Computed values

LAK ΔSCF on r2SCAN geometries run on amorphous indium-gallium oxide (1:1 In:Ga), O atom (neighbours Ga at 1.88 Å (which has 4 O), In at 2.06 Å (5 O), Ga at 2.17 Å (4 O); 2.84 Å from the defect) at an O vacancy holding one H (charge +1; as H on metal; the missing O was bonded to 1 In and 2 Ga; nearest metals Ga at 1.8 Å, Ga at 2.2 Å, In at 2.5 Å, Ga at 2.8 Å and In at 3.6 Å) (remark: not checked against measurements; a learned potential made the glass; without the cell's charged background, about 0.2 eV higher per unit of positive charge) finished: core-level O 1s binding-energy shift (relative to its element's mean in the defect-free film) = -0.22 eV
r2SCAN ΔSCF on HSE06 geometries run on amorphous In3GaZn2O8 capped with amorphous Al2O3, O atom (bonded to 1 H at 1.00 Å, 1 Zn at 2.11 Å and 2 In at 2.17 to 2.21 Å; bonded to the added H; 7.3 Å into the amorphous In3GaZn2O8 from the interface) at an O vacancy with added 2 H (charge +2; 6.0 Å into the amorphous In3GaZn2O8 from the interface) in a stack (remark: atoms' shifts narrowly missed their lab check; one small model of the interface; includes a wider rearrangement of the stack; the passivant doesn't stay bonded at the defect) finished: core-level O 1s binding-energy shift (relative to the mean line inside the amorphous In3GaZn2O8 without the defect) = 1.73 eV
r2SCAN ΔSCF on HSE06 geometries run on (100)-oriented orthorhombic Hf0.5Zr0.5O2 on amorphous SiO2, O atom (bonded to 2 Hf at 2.09 to 2.10 Å and 1 Zr at 2.21 Å; 2.5 Å from the defect's centre; 5.5 Å into the orthorhombic Hf0.5Zr0.5O2 from the interface) at an O vacancy (charge +2; 3.0 Å into the orthorhombic Hf0.5Zr0.5O2 from the interface) in a stack (remark: atoms' shifts narrowly missed their lab check; one small model of the interface; the alloy is an ordered stand-in) finished: core-level O 1s binding-energy shift (relative to the mean line inside the orthorhombic Hf0.5Zr0.5O2 without the defect) = 0.51 eV
r2SCAN ΔSCF run on amorphous InGaZnO4 (cooled at 270 K/ps), O atom (of a hydroxyl; neighbours Zn at 2.08 Å (which has 5 O), Zn at 2.11 Å (4 O), In at 2.19 Å (5 O); H at 0.975 Å; 0.98 Å from the defect) at interstitial H (charge +1; as a hydroxyl; nearest metals Zn at 2.5 Å, Zn at 2.5 Å, In at 2.7 Å, Ga at 3.0 Å and Ga at 3.0 Å) (remark: a learned potential made the glass; without the cell's charged background, about 0.2 eV higher per unit of positive charge) finished: core-level O 1s binding-energy shift (relative to its element's mean in the defect-free film) = 1.94 eV